{"compound": "oxygen vacancy with incorporated chlorine near the interface between amorphous HfO2 and the amorphous InGaZnO4 beneath it", "system": "a-HfO2 side of interface 1, d = 0.0 Å", "method": "HISS", "remark": "one site in one model; includes a wider rearrangement of the stack; not checked against measurements", "binding energy (positive if bound) relative to a free Cl atom (charge +1 before and after) [eV]": 5.65}